Computed values

compound  space group  case  theory  mean density of states in a window of roughly ±0.4 eV centred on E_F [states/eV per atom]
rhombohedral ordered In0.5Ga0.5Te  R-3m  substitutional Mg on the In site, 1 out of 7  DFT-r2SCAN  0.378